First-principles data

compound	space group	functional	result	measured
Sn2CaP2	R-3m	DFT-r2SCAN	crystal density 4.58 g/cm3; energy relative to competing phases -17 meV atom⁻¹; cohesion energy 3.67 eV/atom; electronic DOS g(EF) 0.07 per eV per atom	-
Cd2CaP2	P-3m1	r²SCAN+rVV10	crystal density 4.91 g/cm3; energy relative to competing phases -111 meV atom⁻¹; cohesion energy 3.11 eV/atom	density = 4.87 g/cm³ (CaAl2Si2 type, X-ray density, X-ray diffraction)